First-principles data

Crystal & Space group & System & Theory & Remark & Result \\
\hline
surface reaction NiI* ⟶ Ni* + I* on the Ni/Si-terminated NiSi(111) slab & - & - & harmonic transition-state theory on optB88-vdW//rev-vdW-DF2 & the same calculation in rev-vdW-DF2 missed its lab check on barriers & log10(k$_{1}$/s⁻¹), forward step, T = 200 °C 7.7; log10(k$_{1}$/s⁻¹), forward step, T = 300 °C 8.5; log10(k$_{1}$/s⁻¹), forward step, T = 400 °C 9.0; log10(k$_{rev}$/s⁻¹) at 300 °C, per site at unit coverages 9.3 \\
gas-phase dissociative electron attachment e⁻ + Ti(NMe2)(OH)3 → Ti(NMe2)(OH)2 + OH⁻ & - & - & r2SCAN-D4//ωB97X-D3(BJ) & not checked against measurements & 0 K thermochemical threshold energy 3.08 eV \\
gas-phase ligand-exchange reaction RhF$_{6}$ + AlH$_{3}$ → RhHF$_{5}$ + AlH$_{2}$F & - & - & ωB97X-D3(BJ) & a species has a lower, rearranged form & reaction entropy change ΔS at 298 K and a pressure of 1 bar 55.1 J/(mol K); change in zero-point energy on reaction 3.0 kJ/mol \\
cubic indium oxide & - & Sn substituting for In, S6-symmetric In site, charge +1, no free-carrier scattering, 1e20 defects/cm³ & r2SCAN + T-matrix and Boltzmann transport & this method missed its lab check on dopants that give free carriers; the defect's scattering is probably a little low & ⟨τ$_{ph}$-def⁻¹⟩ at 0.5 THz (IFC perturbation only) 0.0021 ns⁻¹; ⟨τ$_{ph}$-def⁻¹⟩ at 1 THz (IFC perturbation only) 0.032 ns⁻¹; ⟨τ$_{ph}$-def⁻¹⟩ at 1.5 THz (IFC perturbation only) 0.16 ns⁻¹; ⟨τ$_{ph}$-def⁻¹⟩ at 2 THz (IFC perturbation only) 0.54 ns⁻¹; ⟨τ$_{ph}$-def⁻¹⟩ at 3 THz (IFC perturbation only) 5.7 ns⁻¹; ⟨τ$_{ph}$-def⁻¹⟩ at 4 THz (IFC perturbation only) 13 ns⁻¹ \\
reaction N2* → 2 N* on Si-terminated tetragonal MoSi2(112) precovered with 16.9 Si per nm² & - & 1.24 nm² cell & harmonic transition-state theory on r2SCAN+rVV10//rev-vdW-DF2 & the same calculation in rev-vdW-DF2 missed its lab check on clean surfaces' barriers; the surface itself rearranges; the layer rearranges into a lower form than its reference; the layer has a lower arrangement that the search missed; counts from the reactant's rearranged layer & log10(k$_{1}$/s⁻¹), forward step, T = 200 °C 3.5; log10(k$_{1}$/s⁻¹), forward step, T = 300 °C 4.5; log10(k$_{1}$/s⁻¹), forward step, T = 400 °C 5.1; log10(k$_{rev}$/s⁻¹) at 300 °C, per site at unit coverages -5.5 \\
Si-terminated C54-TiSi$_{2}$(111) with an adlayer of C$_{6}$H$_{6}$ & - & 1.82 nm² cell & r2SCAN+rVV10//rev-vdW-DF2 & not checked against measurements; at best metastable in rev-vdW-DF2; lies above a mixture of thinner and denser layers in rev-vdW-DF2 & E$_{ads}$ per adsorbate at 2.8 nm⁻² (average, negative = bound) -0.24 eV \\
organosilicate glass (SiCOH) with 25% of the bridging O atoms replaced by CH$_{2}$ (Si$_{32}$C$_{16}$O$_{48}$H$_{32}$ supercell) & - & one N2 molecule, at one cell's bottleneck, in a ring of 7 Si and 7 O atoms, centred 2.47 Å from the nearest atom of the undisturbed glass, closest contact N to O 2.69 Å & r2SCAN on r2SCAN+rVV10 geometries & not checked against measurements; the glass is a bond-switching model & permeation barrier (highest point on the lowest-barrier path through the glass, relative to the free gas) 0.68 eV; diffusion barrier (highest point on the lowest-barrier path through the glass, relative to the lowest-energy site) 0.74 eV \\
the gas-phase dissociation As(SiMe3)Cl2 → AsCl2 + SiMe3 & - & - & CCSD(T)//ωB97X-D3(BJ) & not checked against measurements & BDE(0 K) 2.76 eV \\
α-cristobalite SiO2(101) with 4.9 single silanols per nm² & - & O atom (in Cl2OV; bonded to V; accepting an H bond from O) of the adsorbed product of the step O-H* + VOCl3 → O-VOCl2* + HCl, coverage 0.61 per nm² & r2SCAN ΔSCF on r2SCAN+rVV10 geometries & its lab check passed, but had no case like this; the product may have lower forms & O 1s binding energy (referenced to the vacuum level of the adsorbate-free surface, calibrated to one measured line) 537.69 eV; oxygen 1s core-electron binding energy shift (ΔCEBE) from the same level in the substrate -0.29 eV; O 1s CLS in the initial-state approximation, relative to the substrate peak 1.16 eV; final-state (screening) contribution to the O 1s binding energy shift from the substrate line -1.45 eV \\
bare TiN(100) slab & - & reaction MoCl5 → MoCl4* + Cl* at a full inhibitor layer of HCOOH (bound by HCOOH → CHO2* + ½ H2; 5.6 per nm²), 1.78 nm² cell, gas at 10 Pa & transition-state theory on optB88-vdW//r2SCAN+rVV10 & not checked against measurements; a product has no bond to the surface, and might desorb; each molecule is taken to wait as the bound ion; no saddle was found; the adsorbed precursor is ionized, so this holds only at about one per cell; the product can fall back, so it assumes a further step that takes 1 s; the products lie above the transition state; with estimated vibrations & log10 of the net rate per site in s⁻¹ at 250 °C, ignoring competing reactions -19.4; log10 of the net rate per site in s⁻¹ at 400 °C, ignoring competing reactions -18.4; log10 of the net rate per site in s⁻¹ at 550 °C, ignoring competing reactions -17.7 \\
interstitial Cl in amorphous In-Ga-Zn oxide (In:Ga:Zn = 5:1:3) & - & mean over sites, Fermi level at the conduction band minimum, against ½Cl2 & DD-PBE0 & a learned potential made the glass; not checked against measurements & defect formation energy, q = -1 -0.70 eV \\
hexagonal Au$_{2}$Nb & No. 191 & r2SCAN structure & LAK + Boltzmann transport with a constant mean free path & not checked against measurements; the lattice has imaginary phonons at 295 K in one or more functionals & transverse ordinary magnetoresistance Δρ/ρ$_{0}$ (three-axis mean, B × mean free path = 100 T·nm) 0.76 %; transverse ordinary magnetoresistance Δρ/ρ$_{0}$ (three-axis mean, B × mean free path = 1000 T·nm) 32 %; orbital LMR at B × MFP = 100 T nm (mean of three axes) 0.14 %; orbital LMR at B × MFP = 1000 T nm (mean of three axes) 2.5 % \\
clean Cu(111) surface & - & one impact of a neutral 25 eV O atom, incident along the normal, aimed at a point 0.1 Å from the highest Cu atom, on a line that passes 0.10 Å from Cu at the top and 1.36 Å from Cu 2.1 Å below the top, slab at 0 K, depths below the host's highest atom, negative above it & r2SCAN molecular dynamics & one trajectory, not a mean & depth coordinate of the projectile at time 24.8 fs -2.22 Å \\
amorphous oxide with a metal composition of In:Ga:Zn = 3:1:1 & - & O atom (bonded to 2 In, 1 Ga and 1 Zn; 3.59 Å from the defect) at interstitial H (charge +1; as a hydroxyl; nearest metals In at 2.6 Å, In at 2.7 Å, In at 2.8 Å, Ga at 2.8 Å and In at 3.0 Å) & r2SCAN meta-GGA & such values missed their lab check; a learned potential made the glass & ¹⁷O quadrupole coupling constant (C_Q) 1.75 MHz; electric field gradient asymmetry parameter 0.74 \\
alpha-Al2O3 & R-3c & N on O's site next to interstitial Cu, in its lowest form at each charge & DD-r2SCAN & not checked against measurements & V$_{rel}$ (q = +1, E$_{F}$ = VBM) 11.7 Å3; relaxation volume at charge +1, Fermi level at the bottom of the conduction band 19.8 Å3 \\
aqueous conversion of [In(HP2O7)(OH)(H2O)3]⁻ (octahedral, singlet, ligand bound by 2 phosphoryl O, protonated at phosphoryl O) to [In(H2P2O7)(OH)2(H2O)2]⁻ (octahedral, singlet, ligand bound by 2 phosphoryl O, protonated at phosphoryl O ×2) & - & balanced by liquid water; ligand, in any protonation state: pyrophosphate & r2SCAN-D4/SMD//B3LYP-D4 with no outer waters & not checked against measurements & standard Gibbs energy change at 25 °C -3.2 kJ/mol \\
hydroxylated monoclinic HfO2(-111), with 2.3 terminal OH and 2.3 bridging OH per nm² & - & Cl atom (bonded to Hf; one of 2 alike) of intact adsorbed HfCl4, coverage 0.76 per nm² & r2SCAN ΔSCF on r2SCAN+rVV10 geometries & its lab check passed, but had no case like this; partly dissociated, with a bond stretched by over 18%; at best metastable, as a reacted form is lower; a bond of the surface opens & Cl 2p3/2 binding energy (referenced to the vacuum level of the adsorbate-free surface, calibrated to one measured line) 203.18 eV \\
FE Hf$_{0.5}$Zr$_{0.5}$O$_{2}$(001) (Pca2_1) between Si-terminated CoSi$_{2}$(001) plates with no voltage across them & - & 8 cation planes thick, ordered alloy, fluorite-type CoSi2 strained to fit the film, abrupt single-domain model, polarization counted from cubic fluorite, with 1 O removed for each outermost cation at its top interface, polarized toward the top interface & r2SCAN+rVV10 & the same calculation in HSE06 missed its lab check; the electrode is strained by up to 5.1% & electron Schottky barrier height with polarization pointing away from the interface 1.31 eV; n-type SBH (polarization into the interface) 0.40 eV; hole barrier height for polarization directed away from the interface 3.25 eV; E$_{F}$ − E$_{V}$ at the interface that the polarisation points towards 4.16 eV \\
amorphous oxide with a metal composition of In:Ga:Zn = 4:1:1 & - & In atom (bonded to 6 O; 3.64 Å from the defect) at an O vacancy holding one H (charge +1; as H on metal; the missing O was bonded to 3 In and 1 Zn; nearest metals Zn at 1.9 Å, In at 2.1 Å, In at 2.2 Å, In at 2.4 Å and In at 3.6 Å) & HSE06 on r2SCAN geometries & such values missed their lab check, which had only other elements; a learned potential made the glass; the sign means little, as η is near 1 & QCC C_Q for In-115 118 MHz \\
Bi at the Σ7 (321)[-111] symmetric tilt grain boundary in fcc Au & - & one solute atom per 0.95 nm² & r2SCAN meta-GGA & only its sign was checked against measurements; the fracture surfaces are metastable & Rice-Wang change in work of separation per solute atom, solute at its most stable site on either fracture surface (negative if embrittling) -1.09 eV; change in work of separation per unit area (solute at its most stable site on either fracture surface) -0.18 J m-2 \\
reaction Mo(PhEt)2(g) + 16 HCOOH(g) → Mo(s) + 32 CO(g) + 26 H2(g) & - & PhEt: ethylbenzene & optB88-vdW//rev-vdW-DF2 & this method missed its lab check, putting depositions too far uphill & electronic energy change of the reaction, ΔE 37.46 eV; reaction Gibbs energy at 200 °C with all gaseous species at partial pressures of 1 bar 3.32 eV; reaction Gibbs energy at 300 °C with all gaseous species at partial pressures of 1 bar -2.38 eV; reaction Gibbs energy at 400 °C with all gaseous species at partial pressures of 1 bar -8.11 eV \\
reactant complex of the gas-phase abstraction Rh(C2H4)2(acac) + H → Rh(CH3C(O)CHC(CH2)O)(C2H4)2 + H2 & - & doublet; acac: acetylacetonate & ωB97M-V//ωB97X-D3(BJ) & not checked against measurements & 298 K enthalpy referenced to the isolated reactants -107.8 kJ/mol \\
4H-SiC & P63mc & interstitial Zr, in the lowest form on its migration path & DFT (PBEsol) & not checked against measurements & V$_{rel}$ (q = 0) 21.9 Å3 \\
step NH$_{2}$* + O* → NH* + OH* on the Ni-terminated δ-Ni$_{2}$Si(100) surface (axis setting b < a < c) & - & - & RPBE//rev-vdW-DF2 & not checked against measurements & reaction energy relative to isolated adsorbed species, without coadsorbate interactions 0.52 eV \\
the (11-24)[1-100] symmetric tilt grain boundary in hcp Re & - & - & r2SCAN meta-GGA & this method missed its lab check & grain-boundary energy γ$_{GB}$ 1.603 J m-2; V$_{exc}$ per unit area 0.11 Å \\
cubic BAs & F-43m & interstitial Cl, in the lowest form on its migration path & HSE06 hybrid DFT & not checked against measurements & lowest principal value of the elastic dipole tensor for q = +1, E$_{F}$ = E$_{VBM}$ (positive = expansive) 8.5 eV; elastic dipole tensor, middle principal component, q = +1, E$_{F}$ at VBM, positive if the defect expands the lattice 11.6 eV; largest principal value of the elastic dipole tensor in charge state +1 with the Fermi level at the VBM (positive for lattice expansion) 44.1 eV \\
clean Ru(0001) surface & - & reaction [C4H9O3P]H* + HfCp(NMe2)3 → [C4H9O3P]Hf(C5H5)(NMe2)2* + HNMe2 (HfCp(NMe2)3 = (cyclopentadienyl)tris(dimethylamido)hafnium) at a full inhibitor layer of butylphosphonic acid (bound by BuPO3H2 → PC4H10O3* + ½ H2; 5.7 per nm²), less one molecule per cell,, 1.57 nm² cell, gas at 10 Pa & transition-state theory on rev-vdW-DF2//r2SCAN+rVV10 & not checked against measurements; an unconfirmed saddle; the reference layer relaxed to a lower form; with estimated vibrations & Arrhenius activation energy referenced to the adsorbed state at 250 °C 2.29 eV; log10 of the first-order rate constant for reaction of the adsorbed species, in s⁻¹, at 250 °C -13.7; log10 of the probability of reaction per gas-surface collision at 250 °C -28.5 \\
a free-standing (110) film of 8 cation layers cut from tetragonal (P42/nmc) ZrO2 & - & indexed on a 3.6 × 3.6 × 5.2 Å cell, bare & one-shot HSE06 on r2SCAN+rVV10 orbitals and geometries & not checked against measurements; it may have no barrier to the lower form; only metastable; the k-mesh can miss a band edge & mean electron affinity χ of the two faces, referenced to the bulk conduction band minimum 3.06 eV \\
F-doped silicon oxide (SiOF) with 7 at.% F (amorphous Si$_{36}$F$_{8}$O$_{68}$ model) & - & reaction Si-O + HCl → Si-Cl + H-O of one molecule with one Si-O bond, at one 1.62 Å bond picked for a low transition state, with the attacked Si bonded to 4 O, and the leaving O to 2 Si at an angle of 131° to the bond & transition-state theory on r2SCAN+rVV10 & not checked against measurements; the glass is a bond-switching model; rough, as the saddle's unstable mode wasn't resolved; leaves out any barrier to the bond's final parting; a higher saddle may lie on the way; no tunnelling or back reaction & log₁₀(k$_{0}$/s⁻¹) at 25 °C, with the zero-point term absorbed into the prefactor k$_{0}$ 11.3; log10 of the rate constant in s⁻¹ from the pre-reaction complex at 400 °C 2.5; decadic logarithm of the rate in s⁻¹, normalised per bond, with the dissolved molecules in equilibrium with 1 bar of gas at 400 °C -1.8; log₁₀(k$_{0}$/s⁻¹) at 400 °C, with the zero-point term absorbed into the prefactor k$_{0}$ 11.4; log10 of the rate constant in s⁻¹ from the pre-reaction complex at 900 °C 6.3; decadic logarithm of the rate in s⁻¹, normalised per bond, with the dissolved molecules in equilibrium with 1 bar of gas at 900 °C 1.2 \\
gaseous Co(CO)(NO)(OH2) & - & name: aqua(carbonyl)(nitrosyl)cobalt & r2SCAN-D4//ωB97X-D3(BJ) & not checked against measurements & vertical IE 7.11 eV; adiabatic ionisation potential (AIP) 7.04 eV; E(neutral) − E(anion) with both at the neutral equilibrium geometry 0.51 eV; adiabatic electron affinity for forming the anion as weakly bound fragments 1.01 eV \\
gas-phase dissociative electron attachment e⁻ + AlMe(OH2) → Al(OH2)⁻ (rearranged) + CH3 & - & - & PBE0-D3(BJ)//ωB97X-D3(BJ) & not checked against measurements & 0 K thermochemical threshold energy 0.22 eV \\
an isolated pair of neutral Tc and La atoms & - & lowest electronic state found, spin-unrestricted & scalar-relativistic PBE0 & unlike r2SCAN's & N↑ − N↓ at 0.7 Å separation 2 \\